First-principles data

| compound | symmetry | theory | remark | result |
|---|---|---|---|---|
| monoclinic SnSiO4 | C2/m, #12 | DFT-LDA | doubtful | hole mass (harmonic mean over directions) 2.455 m_e |
| Hg3Cd3STe5 | Pmmm | GGA-PBE | - | energy of formation -0.16 eV per atom |
| cubic potassium hydride (KH) | Fm-3m, #225 | HSE06@PBE | - | calculated smallest direct gap 4.506 eV |
| cubic CsRbPtCl6 | F-43m, #216 | r²SCAN | - | hole mass (harmonic mean over directions) 3.141 m_e |